DFT results

When NaMn2SbSe (P4mm) is calculated with r²SCAN (remark: or more), the hole effective mass in the heaviest direction is 50 mₑ.

When ThOS (P4/nmm) is calculated with r²SCAN, the hole effective mass in the heaviest direction is 0.98 mₑ, the vertical energy spacing from the valence band edge to the next band below is 0.02 eV, the minimum interband spacing to the next-higher band over near-edge electron states is 1.26 eV and the smallest energy separation to the next band among states near the valence band maximum is 0.00 eV.

When Sr2GeO4 (Fddd) is calculated with r²SCAN, the hole effective mass in the heaviest direction is 3.47 mₑ, the vertical energy spacing from the valence band edge to the next band below is 0.22 eV, the minimum interband spacing to the next-higher band over near-edge electron states is 1.48 eV and the smallest energy separation to the next band among states near the valence band maximum is 0.00 eV.

When Li2HfI6 (R-3) is calculated with r²SCAN+rVV10, the hole effective mass in the heaviest direction is 2.27 mₑ, the vertical energy spacing from the valence band edge to the next band below is 0.06 eV, the minimum interband spacing to the next-higher band over near-edge electron states is 0.08 eV, the smallest energy separation to the next band among states near the valence band maximum is 0.00 eV, the abs(E_c↑ − E_c↓) is 0.00 eV and the magnitude of the exchange splitting of the valence band edge is 0.00 eV.

When BaCd2As2 (P63/mmc) is calculated with r²SCAN+rVV10, the hole effective mass in the heaviest direction is 0.90 mₑ, the vertical energy spacing from the valence band edge to the next band below is 0.44 eV, the minimum interband spacing to the next-higher band over near-edge electron states is 0.02 eV, the smallest energy separation to the next band among states near the valence band maximum is 0.35 eV, the mean effective mass m* of the heavier charge carrier is 0.16 mₑ and the contrast in directionality between electrons and holes is 13.4.

When ZrCuSiAs-type LaMnAsO is calculated with r²SCAN, the hole effective mass in the heaviest direction is 13.1 mₑ, the vertical energy spacing from the valence band edge to the next band below is 0.00 eV, the minimum interband spacing to the next-higher band over near-edge electron states is 0.00 eV and the smallest energy separation to the next band among states near the valence band maximum is 0.00 eV.

When Ag3TeSe3Cl (R3m) is calculated with r²SCAN+rVV10, the hole effective mass in the heaviest direction is 0.77 mₑ, the vertical energy spacing from the valence band edge to the next band below is 0.53 eV, the minimum interband spacing to the next-higher band over near-edge electron states is 0.14 eV, the smallest energy separation to the next band among states near the valence band maximum is 0.45 eV, the abs(E_c↑ − E_c↓) is 0.00 eV and the magnitude of the exchange splitting of the valence band edge is 0.00 eV.

When NaAg3Br4 (Pm-3m) is calculated with r²SCAN+rVV10, the hole effective mass in the heaviest direction is 0.77 mₑ, the vertical energy spacing from the valence band edge to the next band below is 0.00 eV, the minimum interband spacing to the next-higher band over near-edge electron states is 0.74 eV, the smallest energy separation to the next band among states near the valence band maximum is 0.00 eV, the largest effective mass of either carrier type along any direction is 0.77 mₑ and the heavier of the conduction- and valence-band DOS masses is 2.56 mₑ.